formula  space group  case  functional  result
trigonal Hf₄C₃F₂  P3̄m1, no. 164  -  r2SCAN+D4  ρ 11.12 g/cc; decomposition energy ΔEd (compound minus competing phases) 68 meV atom⁻¹; electronic density of states at the Fermi level N(EF) 0.15 per eV per atom
orthorhombic MgSb₂Se₄  Pnma, no. 62  (001) face  r2SCAN  E_surf 0.20 J m-2